Computed values

When tetragonal Sr2Rh2GeSi [P4mm, tetragonal] is calculated with PBEsol, the bulk modulus B0 is 38 GPa.

We ran SG4 on cubic NiZnC6N6 [Fm-3m, cubic] and found that its cell volume per atom is 19.3 A^3/atom.

We ran PET-MAD-S 1.6 (machine-learned potential) on Sn3Ge3C2 [R3m] and found that its formation energy is 0.48 eV/atom.

When monoclinic Sr4AsBr5 [C2/m, monoclinic] is calculated with PBEsol, the formation energy is -2.03 eV/atom.